Simulation summary

crystal; space group; case; functional; remark; result
cyclo[CCCCHCHCH]* to CCHCHCHCC* over Al-terminated RuAl(100); -; -; r2SCAN+rVV10//rev-vdW-DF2; "the same calculation in rev-vdW-DF2 missed its lab check; only an estimate, as no saddle converged"; forward activation barrier from the adsorbed reactant 2.17 eV
the reaction Al(C2H5)Br2* → AlBr2* + C2H5* on Al-terminated Al3Ta(110); -; -; rev-vdW-DF2; the saddle is mainly another motion than the bond's breaking; "stretched Al-C bond length in the TS geometry (bond breaking) 3.33 Å; ν‡ (magnitude of the imaginary frequency, fixed slab) 16 cm⁻¹; q_Bader(ads) at the TS -1.14 e; zero-point energy correction to the forward activation energy -0.01 eV"
L12 NbZn3; -; -; optB88-vdW//rev-vdW-DF2; not checked against measurements; formation energy -0.16 eV atom⁻¹
extra Sb atom in FSG dielectric (SiOF) (7% F); -; mean over cells' lowest sites; r2SCAN+rVV10 on r2SCAN geometries; "not checked against measurements; the glass is a bond-switching model"; "charge-state transition level (+3/+2) referenced to the VBM 0.32 eV; charge-state transition level (+2/+1) referenced to the VBM 1.36 eV; charge-state transition level (+1/0) referenced to the VBM 2.82 eV; acceptor ionization energy (0/−1) 5.46 eV"
bare (100) face of TiN; -; "reaction [C2HN3]H* + RuO4 → [C2HN3]ORuO2(OH)* at a full inhibitor layer of 1,2,4-triazole (bound by triazole → C2H2N3* + ½ H2; 5.6 per nm²), 1.78 nm² cell"; rev-vdW-DF2//r2SCAN+rVV10; not checked against measurements; "apparent barrier (transition state vs. separated reactants) 1.14 eV; activation energy E_a referenced to the adsorbed state 1.53 eV; reaction energy with the products still adsorbed, referenced to the separated reactants -1.51 eV"
the reaction RuH2* + H* → RuH* + H2* on Ru(0001); -; -; harmonic transition-state theory on r2SCAN+rVV10//rev-vdW-DF2; the same calculation in rev-vdW-DF2 missed its lab check on barriers; "log₁₀(k_1/s⁻¹), forward step, per site with θ = 1 for each adsorbed reactant, T = 200 °C 2.8; log₁₀(k_1/s⁻¹), forward step, per site with θ = 1 for each adsorbed reactant, T = 300 °C 4.9; log₁₀(k_1/s⁻¹), forward step, per site with θ = 1 for each adsorbed reactant, T = 400 °C 6.4; log10 of the site-normalized backward rate constant in s⁻¹ at unit coverages, 300 °C 9.9"
amorphous SiO2 with 4.1 OH/nm²; -; "reaction [C4H9O3P]H* + HfCp(NMe2)3 → [C4H9O3P]Hf(C5H5)(NMe2)2* + HNMe2 (HfCp(NMe2)3 = (cyclopentadienyl)tris(dimethylamido)hafnium) at a full inhibitor layer of butylphosphonic acid (bound by BuPO3H2 + OH* → PC4H10O3* + H2O; 3.4 per nm²), 1.45 nm² cell"; optB88-vdW//r2SCAN+rVV10; "not checked against measurements; one patch of a glass that a learned potential made; the slab has a lower form; the top may be a constrained point on the way into the layer"; apparent barrier (transition state vs. separated reactants) -0.76 eV
CH3NCH2 adsorbed on θ-CuAl2(001) with Al termination; -; -; RPBE//rev-vdW-DF2; the same calculation in rev-vdW-DF2 missed its lab check on binding energies; "adsorption Gibbs free energy ΔG_ads(T, p) at T = 200 °C and p = 10 Pa, harmonic approximation -0.19 eV; adsorption Gibbs free energy ΔG_ads(T, p) at T = 300 °C and p = 10 Pa, harmonic approximation 0.09 eV; adsorption Gibbs free energy ΔG_ads(T, p) at T = 400 °C and p = 10 Pa, harmonic approximation 0.36 eV"
the gas-phase dissociative electron attachment e⁻ + InClBr → InCl + Br⁻; -; -; PBE0-D3(BJ)//ωB97X-D3(BJ); not checked against measurements; 0 K thermochemical threshold energy -1.78 eV
adsorbate-free Cu (111) facet; -; Hf atom (bonded to 4 I, and to 4 Cu of the surface) of intact adsorbed HfI4, coverage 1.14 per nm²; PBEsol ΔSCF on r2SCAN+rVV10 geometries; "not checked against measurements; less sure for a transition metal in a compound"; Hf 4f7/2 binding energy shift relative to Hf bonded to 4 I in gas-phase HfI4, with the work function of the adsorbate-free surface added -2.39 eV
the gas-phase ion-pair formation e⁻ + BFI → BI⁺ + F⁻ + e⁻; -; -; B2GP-PLYP-D3(BJ)//ωB97X-D3(BJ); not checked against measurements; 0 K thermochemical threshold energy 11.41 eV
CdTe; F-43m; 90° Shockley partial, Burgers vector 1/6⟨112⟩, line along ⟨110⟩, glide plane (111), core structure: glide set, unreconstructed, dipole array with cores 22 Å apart; dielectric-dependent r2SCAN hybrid on r2SCAN geometries; "not checked against measurements; the cell has little or no gap, so it may not be converged"; average line energy of the Cd- and Te-terminated dislocation cores, sum of core, elastic strain and fault terms 0.361 eV/Å
beta-silicon nitride; -; interstitial oxygen atom adjacent to an interstitial oxygen atom, charge -1, spin 1/2, about C1 symmetry, nucleus: Si with 1 O at 1.59 Å and 3 N at 1.69 to 1.71 Å, 1.71 Å from the atom with the most spin; hybrid DFT (HSE06); -; "spin density integrated over the atom's Voronoi cell -0.001 electrons; N_s↑ − N_s↓ in the atom's PAW sphere -0.003 electrons; spin-up minus spin-down p occupation in the atom's PAW sphere -0.004 electrons; d-orbital spin population in the atom's PAW sphere 0.006 electrons"
amorphous InGaZnO4 with 6.9 OH per nm²; -; (dimethylamino)trimethylsilane adsorbed, 1.16 nm² cell; HSE06-D3(BJ)//r2SCAN+rVV10; "not checked against measurements; one patch of a glass that a learned potential made; the slab has a lower form"; adsorption energy for molecular (undissociated) adsorption, negative if favourable -1.07 eV
amorphous HfO2 with 6.7 OH/nm²; -; "reaction [C6H6N]* + HfCl4 → Cl* + [C6H6N]HfCl3 at a full inhibitor layer of aniline (bound by aniline + OH* → C6H6N* + H2O; 4.2 per nm²), less one molecule per cell,, 1.19 nm² cell"; optB88-vdW//r2SCAN+rVV10; "not checked against measurements; from a constrained structure, not a true saddle; one patch of a glass that a learned potential made; the products lie above the transition state"; apparent barrier (transition state vs. separated reactants) -0.27 eV
the reaction SiClF2* → SiClF* + F* on Mo/Si-terminated tetragonal MoSi2(110); -; -; harmonic transition-state theory on optB88-vdW//rev-vdW-DF2; the same calculation in rev-vdW-DF2 missed its lab check on barriers; "log10(k_f/s⁻¹) at 200 °C 3.9; log10(k_f/s⁻¹) at 300 °C 5.5; log10(k_f/s⁻¹) at 400 °C 6.6; log10 of the site-normalized backward rate constant in s⁻¹ at unit coverages, 300 °C 11.5"
clean, 2×1-reconstructed (001) face of silicon; -; band of the symmetric stretch of H bonded to two Si (one mode per cell) at the reacting site after the step Si2H6(g) → Si2H5* + H* (at the two atoms of one dimer (bare Si and bare Si)), 2.4 nm² cell; rev-vdW-DF2; "not checked against measurements; the product may have lower forms"; absolute IR intensity A per cell (E-field perpendicular to the surface) 14 km/mol
Mo in place of one Rh atom in the top plane of the Rh(100) surface; -; -; RPBE on rescaled rev-vdW-DF2 geometries; the same calculation in rev-vdW-DF2 missed its lab check on pure metals; "E_sub (Mo replacing Rh, solid Mo and Rh as references) -0.17 eV; segregation energy E_seg with respect to the same type of site at a depth of 3.7 Å (negative if this site is favoured) 0.61 eV"
gas-phase reaction CuCl(N2)⁻ → Cu(N2) + Cl⁻; -; -; ωB97M-V//ωB97X-D3(BJ); "not checked against measurements; a ligand is only loosely held, with no true bond"; ΔE_diss(0 K) 1.67 eV
4H-silicon carbide; P63mc, No. 186; vacant silicon site adjacent to an oxygen atom occupying a carbon lattice site, 4H polytype, charge -1, spin 1/2, on the hexagonal site of C and the quasi-cubic site of Si, about C1 symmetry, nucleus: Si with 4 C at 1.83 to 1.90 Å, 1.83 Å from the atom with the most spin; hybrid DFT (HSE06); -; "spin density integrated over the atom's Voronoi cell 0.009 electrons; N_s↑ − N_s↓ in the atom's PAW sphere -0.004 electrons; spin-up minus spin-down p occupation in the atom's PAW sphere -0.008 electrons; d-orbital spin population in the atom's PAW sphere 0.011 electrons"
zinc oxide (ZnO); -; nitrogen atom occupying an oxygen lattice site adjacent to a copper atom occupying a zinc lattice site, charge +2, spin 1, about Cs symmetry, nucleus: Zn with 4 O at 1.92 to 2.11 Å, 2.72 Å from the atom with the most spin, mean of 2 alike; r2SCAN on HSE06 geometries; the isotropic part lacks core polarization; "a_iso(⁶⁷Zn) 2.73 MHz; ⁶⁷Zn dipolar hyperfine coupling T (A∥ = a_iso + 2T) 0.73 MHz"
gas-phase reaction Hf(NMe2)2(OiPr)2 → Hf(NMe2)(OiPr)2 + NMe2; -; -; PBE0-D3(BJ); not checked against measurements; "bond dissociation enthalpy (BDE) at 298 K 362.7 kJ mol⁻¹; ΔS(298 K, 1 bar) for the reaction 184 J/(mol K)"
amorphous In-Ga-Zn oxide (In:Ga:Zn = 2:1:2); -; "O vacancy (charge +1; the missing O was bonded to 1 In and 2 Ga; nearest metals Ga at 1.7 Å, Ga at 1.9 Å, In at 2.6 Å, Ga at 3.1 Å and Zn at 3.4 Å)"; HSE06 on r2SCAN geometries; "not checked against measurements; a learned potential made the glass; this form is never the stable one in HSE06"; "rms EPR linewidth ΔB_rms (whole pattern, In, Ga and H hyperfine structure) 56.9 mT; overall ESR hyperfine broadening from In, Ga and H nuclei (standard deviation σ, single dominant nucleus excluded) 34.9 mT; spin-density participation ratio normalised to a cell of about 160 atoms 0.048"
TaI5 + SiH2 → Ta(SiH2I)I4 (insertion, gas phase); -; -; r2SCAN-D4//ωB97X-D3(BJ); "the same calculation in ωB97M-V missed its lab check on transition metals' reaction enthalpies; the bond is only partly broken in the product"; enthalpy of reaction at 298 K -233.1 kJ mol⁻¹
surface reaction Al(C2H5)2I_ads → Al(C2H5)2_ads + I_ads on Al3Sc(111), Al/Sc termination; -; -; r2SCAN+rVV10//rev-vdW-DF2; "the same calculation in rev-vdW-DF2 missed its lab check; an adsorbate has partly split; no saddle, as the path falls straight to the products"; barrier along the proposed path, relative to the adsorbed reactant 0.06 eV
alpha-alumina; -; selenium atom occupying an oxygen lattice site, net spin 0 μB at charge +4 and 1 μB at charge +3; DFT (r2SCAN); "it has rearranged away from the named sites; one charge is never the lowest (negative U); an unsure charge correction"; "ΔQ in the one-dimensional configuration coordinate diagram (+4/+3) 3.24 amu^½ Å; largest single-atom relaxation between charge states +4 and +3 0.31 Å"
an isolated pair of neutral Ti and Bi atoms; -; lowest electronic state found, relative to the separate atoms; scalar-relativistic PBE0; "not checked against measurements; lacks spin-orbit coupling, which matters here"; "interatomic potential at 1.1 Å 134.3 eV; interatomic potential at 1.2 Å 91.01 eV; interatomic potential at 1.3 Å 61.01 eV; interatomic potential at 1.4 Å 40.92 eV; interatomic potential at 1.5 Å 27.56 eV; interatomic potential at 1.6 Å 18.18 eV"
the intermediate in the aqueous cleavage of the Si-Si bond of Si(SiH3)(CH3)(OH)-SiH3 (a cluster model of silicon with carbon) by water; -; "3 further explicit waters, in pure water, direct path with no adduct; at this point: with the bond broken and a new group on the center"; B3LYP-D4/C-PCM; -; Si-Si bond distance (bond to the leaving group) 4.168 Å
the reaction SiCl2SiCl3* → SiCl3* + SiCl2* on Si-terminated Mo3Si(110); -; -; harmonic transition-state theory on rev-vdW-DF2; this method missed its lab check on barriers; "log10(k_f/s⁻¹) at 200 °C 8.9; log10(k_f/s⁻¹) at 300 °C 9.6; log10(k_f/s⁻¹) at 400 °C 10.0; log10 of the site-normalized backward rate constant in s⁻¹ at unit coverages, 300 °C 4.2"
zinc-blende Ge0.5Si0.5; -; interstitial iron atom, ordered model, neutral, 2 unpaired electrons; DFT (r2SCAN); -; direction-independent on-site spring constant k of iron 4.9 eV/Å²
amorphous indium gallium zinc oxide with an atomic ratio of In:Ga:Zn = 1:2:1; -; O atom (neighbours Ga at 1.85 Å (which has 4 O), Zn at 1.91 Å (4 O), In at 2.15 Å (6 O)), defect-free, quenched sample 1, 1 eV broadening, energy scale calibrated to ZnO's measured peak; LAK with a full core hole on r2SCAN geometries; "such values missed their lab check; a learned potential made the glass"; "oxygen K-edge XAS onset (0.25 Mb cross-section threshold) 532.41 eV; O K-edge XAS intensity-weighted average energy (IWAE, 528–548 eV) 538.17 eV; O K-edge XAS peak position (1st of 3 peaks) 534.1 eV; hν at the 2nd of 3 O K-edge absorption maxima 536.0 eV; O K-edge XAS peak energy E_peak (3rd of 3) 543.5 eV"
AlN (amorphous); -; reaction Al-N + HCl → Al-Cl + H-N of one molecule with one Al-N bond, mean over 3 typical bonds; PBE0-D3(BJ) on r2SCAN+rVV10 geometries; "the same calculation in r2SCAN+rVV10 missed its lab check on reaction energies; a learned potential made the glass; the search is unsure in glasses with a metal; at some sites the attacked bond doesn't fully break"; product-state energy with the free molecule plus empty glass as the zero of energy (negative = more stable) 1.97 eV